DFT (r2SCAN) predicts that α-cesium perrhenate has a cell volume per atom of 21.5 A^3/atom.